DFT results

IrNiFeNb (Pmmm); r2SCAN; Nb spin moment magnitude (with SOC) 0.44 μ_B; Fe spin moment magnitude (with SOC) 2.46 μ_B; total spin mag. moment incl. SO coupling 1.85 μB per formula unit
MnTlNa₂F₈ (C2/m); r2SCAN+U; Mn spin moment magnitude (with SOC) 3.26 μ_B; total spin mag. moment incl. SO coupling 4.00 μB per formula unit
Na5CoO2Te (P4/mmm); r2SCAN; Co spin moment magnitude (with SOC) 1.68 μ_B; O spin moment magnitude (with SOC) 0.15 μ_B
ZnPtCoHf (F4̄3m); r2SCAN; Co spin moment magnitude (with SOC) 1.58 μ_B
Tl2Mn3Te6 (C2/m); r2SCAN+rVV10; Mn spin moment magnitude (with SOC) 4.02 μ_B; Te spin moment magnitude (with SOC) 0.15 μ_B; total spin mag. moment incl. SO coupling 11.42 μB per formula unit
MnPd14Pt (Amm2); r2SCAN; Mn spin moment magnitude (with SOC) 4.21 μ_B; Pd spin moment magnitude (with SOC) 0.36 μ_B; Pt spin moment magnitude (with SOC) 0.40 μ_B; total spin mag. moment incl. SO coupling 9.43 μB per formula unit
Rb2PuTa3O12 (R-3m); r2SCAN; Pu spin moment magnitude (with SOC) 1.08 μ_B
TaUB₄ (P6/mmm); r2SCAN; U spin moment magnitude (with SOC) 0.84 μ_B
Li4PaNp3Te8 (R-3m); r2SCAN+rVV10; Pa spin moment magnitude (with SOC) 1.20 μ_B; Np spin moment magnitude (with SOC) 3.74 μ_B; total spin mag. moment incl. SO coupling 13.55 μB per formula unit
CrInRb₂I₆ (I4/m); r2SCAN+U+rVV10; Cr spin moment magnitude (with SOC) 3.75 μ_B
Pd4Pt7Cu (P-3m1); r2SCAN; Pd spin moment magnitude (with SOC) 0.00 μ_B; Pt spin moment magnitude (with SOC) 0.00 μ_B; total spin mag. moment incl. SO coupling 0.00 μB per formula unit
PuPa₂Sr₃P₆ (C2/m); r2SCAN+rVV10; Pa spin moment magnitude (with SOC) 0.17 μ_B; Pu spin moment magnitude (with SOC) 4.53 μ_B; total spin mag. moment incl. SO coupling 5.40 μB per formula unit